Simulation summary

r²SCAN+rVV10 gives ScHf2N3 (space group No. 12) a density of 10.77 g/cm³, an energy above competing phases of 1 meV/atom, a cohesive energy of 7.46 eV/atom and a states at Fermi level of 0.23 per eV per atom.
r²SCAN predicts that AgAsO3 (space group No. 148) has a density of 6.43 g/cm³, an energy above competing phases of -19 meV/atom and a cohesive energy of 3.84 eV/atom.